First-principles data

At the r²SCAN+rVV10 level, 1,2,4-triazole adsorbed on dried amorphous SiO2, with strained, exposed Si and 1.4 free OH per nm² (0.69 intact molecules per nm²) (remark: one small patch, and a learned potential made the glass; the surface is metastable, as it has a lower form) shows a surface distortion energy of 1.05 eV, an adsorbate distortion energy of 0.09 eV, an interaction energy of the deformed adsorbate and surface of -2.89 eV and an adsorption energy contribution from nonlocal vdW correlation of -0.22 eV.